We ran r²SCAN on Heusler AlMnNi2 and found that its pressure shift rate of the highest-frequency vibrational mode is 3.3 cm-1/GPa, its mode Grüneisen parameter γ of the highest optical phonon is 1.72, its minimum mode Grüneisen parameter γ_min (ω ≥ 50 cm-1) is 1.71 and its bulk modulus B is 165 GPa.

When Be4CdTe5 (I-4m2) (300 K) is calculated with r2SCAN+rVV10, the percentage ratio of third-order to harmonic forces under classical thermal sampling is 18, the 100 × τ_4ph⁻¹/τ_total⁻¹ for heat-carrying modes is 10 and the 100 × κC/(κP + κC) is 1.